Simulation summary

We ran GGA-PBEsol on In₂BiTe₃(10-10) surface (P-3m1, no. 164) (d_slab = 15.3 Å) and found that its computed band gap is 0.00 eV.
We ran GGA-PBE on Bi substituting for Hf in a sheet of HfSe2 (1 in 12) (remark: doubtful: it includes the strain energy of another functional's geometry) and found that its substitution energy is 3.64 eV.
We ran DFT-LDA on Pb substituting for In in InAlO3 (R32) (1 in 8) and found that its net spin moment of the cell is 0.919 μB and its largest spin moment on one atom is 0.125 μB.
We ran GGA-PBE on TaNbP2 (Cm) (remark: without LO-TO splitting) and found that its top optical phonon is 416 cm⁻¹.
When W₃MoSe₆Te₂ (P-6m2, no. 187) is calculated with r2SCAN meta-GGA, the computed gap between filled and empty levels is 0.195 eV.
When PrTiO₃ (R-3c, no. 167) is calculated with DFT-LDA, the net moment is 0.49 μB per atom. In the lab, PrTiO3 (phase not stated) shows a saturation moment per atom of 0.1 μB (4.2 K, net moment of non-collinear magnetic structure, magnetization).
When Zn_Sb in a sheet of BiSbSeTe₂ (with 25% zinc) is calculated with r2SCAN+D3(BJ) (remark: doubtful), the work function is 5.55 eV.
We ran GGA-PBEsol on B3 beryllium selenide and found that its volume is 16.9 Å³ per atom.